Computed values

aqueous cleavage of the Si-N bond of Si(NH₂)₃-N(SiH₃)₂ (a cluster model of silicon nitride) by H₂O₂ with its O-O bond intact, 3 further explicit waters, etchant at 1 mol/L, associative path | ωB97M-V/SMD//B3LYP-D4 (remark: this method missed its lab check; no saddle was found, so a constrained structure stands in for it) | electronic energy of the fourth transition state relative to the separated reactants (Si-N breaks) -18.2 kJ/mol
the aqueous cleavage of the Si-N bond of SiF3-NHCH3 (a cluster model of SiCN) by HF2⁻, 3 further explicit waters, etchant at 1 mol/L, associative path | ωB97M-V/SMD//B3LYP-D4 (remark: this method missed its lab check) | electronic energy of the fourth transition state relative to the separated reactants (Si-N breaks) -125.9 kJ/mol | electronic energy of the product complex relative to the separated reactants -190.1 kJ/mol
aqueous-phase Si–N bond cleavage by H2O in the silicon nitride model cluster SiF₃-NHSi(NH₂)₃, 3 further explicit waters, in pure water, associative path | ωB97M-V/SMD//B3LYP-D4 (remark: this method missed its lab check) | electronic energy of the fourth transition state relative to the separated reactants (Si-N breaks and H transfer) -49.3 kJ/mol | electronic energy of the product complex relative to the separated reactants -125.3 kJ/mol
wet chemical oxidation of the Si-Si bond in silicon (cluster model SiF₃-SiH₂SiH₃) by aqueous HO₂⁻, 3 further explicit waters, etchant at 1 mol/L, multistep oxidation | ωB97M-V/SMD//B3LYP-D4 (remark: this method missed its lab check) | electronic energy of the fourth transition state relative to the separated reactants (2 Si-O bonds form, Si-Si breaks, O-O breaks and H transfer) -77.5 kJ/mol | electronic energy of the product complex relative to the separated reactants -672.0 kJ/mol